gas-phase EI fragmentation SeO₂Br + e⁻ → [SeO₂]⁺ + Br + 2e⁻ by r2SCAN-D4//ωB97X-D3(BJ) (remark: not checked against measurements) → thermochemical threshold energy at 0 K 12.03 eV
zinc-blende GaAs, Pt_Ga defect by G0W0@r2SCAN + r2SCAN relaxation energies (remark: spin-orbit coupling matters here, and is left out; less sure for a partly filled d or f shell; a charge may not be stable; not converged with the cell's size; not checked against measurements) → transition level above valence band (-1/-2) 1.28 eV
HCl(ads) → Cl(ads) + H(ads) on Rh(111) with 7.0 Cl atoms per nm² preadsorbed, supercell area of 1.01 nm² by r2SCAN+rVV10//rev-vdW-DF2 (remark: the same calculation in rev-vdW-DF2 missed its lab check on clean surfaces' barriers; the slab's lower magnetic state isn't used; it binds differently on the clean surface; the clean surface's value is doubtful) → energy of the transition state less that on the clean surface, both relative to the gas 0.57 eV
Rh₂Si (Pnma), Si randomly substituted for Rh, concentration 9% on the rhodium sublattice, 6.2 per 100 sites overall by PBEsol (remark: the perfect host distorts too) → shortest distance from Si to the nearest Si 2.44 Å, shortest distance from Si to the nearest Rh 2.26 Å, shortest distance from Rh to the nearest Rh 2.67 Å
LaRu₄P₁₂ (Im3̄), r²SCAN geometry by LAK → ballistic conductance per area (across the (001) plane) 0.133 ×10¹⁵ S/m², ballistic conductance per area (across the (110) plane) 0.144 ×10¹⁵ S/m², ballistic conductance per area (across the (111) plane) 0.151 ×10¹⁵ S/m²
2H-WS₂:P (P63/mmc, [P] = 5.7×10²⁰ cm⁻³, 1.56% of S sites), bulk layered compound, periodic impurities in the neutral charge state, lattice vectors from r2SCAN+rVV10 before doping, SOC off by LAK on r2SCAN+rVV10 geometries (remark: not checked against measurements) → Fermi level below the valence band edge 0.333 eV, Fermi level below the conduction band edge 1.471 eV
F on O's site in amorphous In-Ga-Zn oxide (In:Ga:Zn = 1:2:1), at an O site originally bonded to Ga at 1.86 Å, In at 2.06 Å, In at 2.16 Å, Fermi level at the conduction band minimum, against ½F2 and ½O2 by HISS (remark: a learned potential made the glass; not checked against measurements; one site in one model; may include the glass's own relaxation; the ion has left its site, so it's more like an interstitial near a neutral vacancy) → formation energy (charge -1) -0.20 eV
CH₃OH adspecies on the Si termination of Mo₅Si₃(110) by r2SCAN+rVV10//rev-vdW-DF2 (remark: the same calculation in rev-vdW-DF2 missed its lab check on binding energies) → harmonic free energy of adsorption at 10 Pa (200 °C) 0.47 eV, harmonic free energy of adsorption at 10 Pa (300 °C) 0.72 eV, harmonic free energy of adsorption at 10 Pa (400 °C) 0.96 eV
gas-phase dissociation InH(OMe)2 → InH(OMe) + OCH3 by ωB97M-V//ωB97X-D3(BJ) (remark: not checked against measurements) → bond dissociation energy at 0 K 3.09 eV
triply Si-backbonded Si dangling-bond defect with additional H close to where Al₂O₃ meets the (001) face of silicon, in the silicon layer, 0.6 Å away from interface 2 with Al₂O₃, bottom (001) face by r2SCAN (remark: one site in one model; a lower structure may be missing; the same calculation in HSE06 missed its lab check) → passivation reaction energy (negative if exothermic) exchanging atoms with H2 molecules (Fermi level at mid-gap of Si) -1.16 eV
amorphous InGaZnO₄, O atom (bonded to 1 Ga and 2 Zn; 2.77 Å from the defect) at an O vacancy holding one H (charge -1; as H on metal; the missing O was bonded to 1 In, 1 Ga and 2 Zn; nearest metals Zn at 1.9 Å, Zn at 2.1 Å, In at 2.7 Å, Ga at 2.7 Å and Zn at 3.1 Å) by r2SCAN (remark: not checked against measurements; a learned potential made the glass; metals trap two of the electrons, and in HSE06 such forms are almost never as stable as charge +1; without the cell's charged background, about 0.2 eV higher per unit of positive charge; with the core hole its sign may differ) → initial-state O 1s binding-energy shift (relative to its element's mean in the defect-free film) -0.78 eV, initial-state O 1s binding-energy shift (relative to the same atom without the defect) -0.06 eV
wurtzite AlN, Mg_Al–V_Al complex, energetically preferred configuration in each charge state by HSE06 (remark: the pair may not be bound; not checked against measurements) → lowest principal value of the elastic dipole (positive if it expands the crystal) (charge -2, Fermi level at the valence band top) -3.0 eV, middle principal value of the elastic dipole (positive if it expands the crystal) (charge -2, Fermi level at the valence band top) 20.8 eV, highest principal value of the elastic dipole (positive if it expands the crystal) (charge -2, Fermi level at the valence band top) 24.2 eV
HfO₂:Sm (Pca2₁, 18.8% cation-site substitution, 4.69% of O sites vacant for charge balance), stress-free, Hf₂₆Sm₆O₆₁ SQS supercell, one configuration by HSE06 (remark: not checked against measurements; the polar phase is strongly distorted) → mean optical permittivity 4.29
pristine Co(0001), reaction [C2H3O2]* + Ru(tmm)(CO)3 → [C2H3O2]Ru(tmm)(CO)2* + CO (Ru(tmm)(CO)3 = tricarbonyl(trimethylenemethane)ruthenium) at a full inhibitor layer of acetic acid (bound by AcOH → C2H3O2* + ½ H2; 6.8 per nm²), surface cell area 1.47 nm² by rev-vdW-DF2//r2SCAN+rVV10 (remark: not checked against measurements) → reaction energy (from the separated reactants to the adsorbed products) 0.98 eV
amorphous Ga₂O₃, Ga atom (bonded to 5 O; 3.86 Å from the defect) at an O vacancy (charge 0; the missing O was bonded to 3 Ga; nearest metals Ga at 1.5 Å, Ga at 1.7 Å, Ga at 2.0 Å, Ga at 2.8 Å and Ga at 3.1 Å) by r2SCAN (remark: not checked against measurements; a learned potential made the glass; with the core hole its sign may differ) → initial-state Ga 1s binding-energy shift (relative to its element's mean in the defect-free film) 0.12 eV, initial-state Ga 1s binding-energy shift (relative to the same atom without the defect) -0.01 eV
gas-phase dissociation B(OMe)3 → B(OMe)2 + OCH3 by ωB97M-V//ωB97X-D3(BJ) (remark: not checked against measurements) → bond dissociation energy at 0 K 5.79 eV
reaction H₂O + Si(OH)₂(CH₂Cl)(OSiH₃) → SiH₃(OH) + Si(OH)₃(CH₂Cl) in aqueous solution, undissociated solutes at 1 mol L⁻¹ in pure water, no explicit solvent molecules by r2SCAN-D4/SMD//B3LYP-D4 (remark: checked against only a few measurements) → Gibbs energy of reaction at 25 °C 6.5 kJ/mol
pristine (110) surface of NiAl, HfCl4 adsorbed on a full inhibitor layer of aniline (bound by aniline → C6H6N* + ½ H2; 4.3 per nm²), surface cell area 0.92 nm² by r2SCAN+rVV10 (remark: not checked against measurements) → molecular adsorption energy (negative if bound) -0.43 eV
GaP (F4̄3m), Al substituting for Ga at the (110) antiphase boundary, laterally displaced from the ideal structure, net charge 0 e (e > 0) by PBEsol on rescaled r2SCAN geometries (VASP) (remark: not checked against measurements) → segregation energy (on the site nearest the fault plane, negative if bound) 0.297 eV, segregation energy (on the lowest site near the fault, negative if bound) 0.003 eV
amorphous In-Ga-Zn oxide (In:Ga:Zn = 1:1:2), Zn atom (bonded to 4 O; 3.39 Å from the defect) at an O vacancy holding one H (charge +1; as H on metal; the missing O was bonded to 1 In, 1 Ga and 2 Zn; nearest metals Zn at 2.0 Å, Zn at 2.0 Å, In at 2.2 Å, Ga at 2.5 Å and Zn at 3.4 Å) by r2SCAN (remark: such values missed their lab check; a learned potential made the glass) → quadrupole coupling C_Q of ⁶⁷Zn -24.2 MHz, field-gradient asymmetry η 0.65
InF₃(011̄2) facet, reaction In* + F* + Sn(acac)2(g) → In(acac)* + SnF(acac)(g) at a top In atom (originally bonded to 6 F), 1.17 nm² supercell by rev-vdW-DF2//r2SCAN+rVV10 (remark: not checked against measurements) → reaction energy of the ligand's uptake -0.58 eV
O vacancy with added N near the amorphous Al₂O₃/amorphous InGaZnO₄ interface, in the amorphous Al₂O₃, 5.1 Å away from interface 2 by HISS (remark: one site in one model; includes a wider rearrangement of the stack; an unsure charge correction; the same calculation in HSE06 missed its lab check) → transition level above valence band of amorphous InGaZnO4 (+4/+2) 2.31 eV
a (110) superlattice of rutile TiO2 and ZrO2, 2 and 2 cation planes in turn, stress-free, space group P-1 by DD-PBE0 on r2SCAN+rVV10 geometries (remark: not checked against measurements) → computed band gap 4.0 eV
aqueous [In(NH3)3(OH)(H2O)2]²⁺, octahedral, singlet by B3LYP-D4/C-PCM with no outer waters → highest harmonic wavenumber 3814 cm-1